formula	method	remark	result
KN3(112) grown on KCuO2(010)	r2SCAN+rVV10	-	work of separation 0.334 J/m²; shortest distance across 2.66 Å; interface dipole 2.15 eV
Ge4As2Te7(0001) grown on BaSnF6(11-20)	r2SCAN+rVV10	-	work of separation 0.215 J/m²; shortest distance across 3.04 Å; interface dipole 0.0607 eV
CaTiO3(100) grown on LiTaO3(11-20)	r2SCAN+rVV10	-	work of separation 2.70 J/m²; shortest distance across 2.02 Å; interface dipole -1.27 eV
Cd(0001) on HfO2(100) (polar orthorhombic hafnia structure)	r2SCAN+rVV10	this method failed a lab check: a work of adhesion's change between two substrates	work of separation 0.500 J/m²; work of adhesion (at most twice the metal's surface energy) 0.497 J/m²; contact angle 85.3 degrees